First-principles data

DFT-LDA run on Ti-Ta-Mo compound Ti2TaMo5 (space group P4/mmm) finished: N(E) within ~0.4 eV of EF = 1.043 states/eV per atom
HSE06 hybrid DFT run on cobalt nickel selenide (Co5NiSe8) (space group F-43m), lattice fixed to that of Co5NiS8 finished: N(E) within ~0.4 eV of EF = 0.303 states/eV per atom
r2SCAN+D3(BJ) run on NbSe2 (niobium(IV) selenide) (space group P6_3/mmc), -3% biaxial strain in (0001), no Poisson relaxation finished: N(E) within ~0.4 eV of EF = 0.561 states/eV per atom, total energy per atom referenced to zero strain = 24.16 meV atom⁻¹, mean in-plane stress σ∥ (positive = tensile) = -6.374 GPa
r2SCAN meta-GGA run on Nb-Mn-Pt-Al compound NbMnPt4Al2 (space group P4/mmm), lattice fixed to that of CrMnPt4Al2 finished: N(E) within ~0.4 eV of EF = 0.685 states/eV per atom, maximum site-projected spin moment = 3.860 μ_B